First-principles data

Within DFT (PBEsol), BiAuTe (001) (P213, No. 198) (film thickness 13.8 Å) is found to have a work function of 4.28 eV.
The neutral H interstitial in Al3NiRu2U3 (P31m, No. 157) (relative to the pure elements, supercell of 27 atoms) was studied in MACE-MPA-0 (machine-learned potential), where its defect formation energy equals -0.07 eV.
Within HSE03, Sc5GeTe4 (100) (I4/m, No. 87) (film thickness 9.1 Å) is found to have a calculated E_g of 0.00 eV.
Within HSE06 hybrid DFT, Pt3CoFe4 (100) (I4/mmm, No. 139) (film thickness 7.5 Å) (remark: doubtful: the cells may be in different spin or electronic states, so their differences needn't come from the stated change) is found to have a near-Fermi-level density of states (DOS, window half-width ≈ 0.2 eV) of 0.273 states/eV per atom, a spin polarization around the Fermi energy of -46.18 % and a maximum local spin moment of 3.528 μB.
Within r2SCAN meta-GGA, Zn replacing Mo in A15 PtMo3 (on 1 of 24 sublattice sites) is found to have a near-Fermi-level density of states (DOS, window half-width ≈ 0.4 eV) of 0.920 states/eV per atom.
The neutral Sn vacancy (site 1 of 2) in Sn2CdPbTe4 (P2/m, No. 10) (relative to the pure elements, supercell of 32 atoms) was studied in SevenNet-0 (machine-learned potential), where its defect formation energy equals 0.46 eV.
Al3AgNiPt (11-20) (P3m1, No. 156) (film thickness 7.2 Å) was studied in DFT (PBEsol), where its work function equals 4.46 eV.
Within r2SCAN meta-GGA, Te replacing vanadium in scheelite-type yttrium vanadate (on 1 of 4 sublattice sites) is found to have a length of lattice vector c of 11.16 angstrom, an average distance from the dopant site to its 4 nearest neighbors of 1.916 angstrom and a relative change in volume per atom of 2.875 %.
Within DFT (PBEsol), Sn4Au5 (I4/m, No. 87) is found to have a near-Fermi-level density of states (DOS, window half-width ≈ 0.2 eV) of 0.420 states/eV per atom, a C11 of 69.60 GPa, a C12 of 73.25 GPa, a C13 of 63.89 GPa, a C33 of 75.81 GPa and a C44 of 16.40 GPa.
Al2InPSb2 (11-20) (P3m1, No. 156) (film thickness 8.5 Å) was studied in r²SCAN+SOC, where its calculated E_g equals 1.08 eV.
Within HSE06 hybrid DFT, Ca4La (R-3m) is found to have a near-Fermi-level density of states (DOS, window half-width ≈ 0.2 eV) of 1.171 states/eV per atom.
Within r2SCAN meta-GGA, the neutral C vacancy in MgB2C2 (Pnnm, No. 58) (relative to the pure elements, supercell of 60 atoms) is found to have a defect formation energy of 4.76 eV.